BrCaS2Sb (space group #12), (101) surface plane
functional: r²SCAN+rVV10
surface energy γ: 0.31 J m-2

MgNSc2 (space group #166), (10-14) surface plane
functional: r2SCAN meta-GGA
surface energy γ: 1.17 J m-2

SrLaAl3O7 (space group Cmm2), (201) surface
functional: r2SCAN meta-GGA
surface energy γ: 1.40 J m-2

InY3 (space group #194), (10-11) surface plane
functional: DFT (PBEsol)
surface energy γ: 1.19 J m-2